{"compound": "hexagonal La2O3", "space_group": "P-3m1", "system": "vacancy of La next to a vacancy of O, charge -2, spin 1/2, on the O site with 4 La at a mean 2.39 Å, about Cs symmetry, nucleus: La with 7 O at 2.35 to 2.71 Å, 3.95 Å from the atom with the most spin, mean of 2 alike", "method": "PBEsol on HSE06 geometries", "integrated spin magnetization in the atom's Voronoi volume [electrons]": 0.002}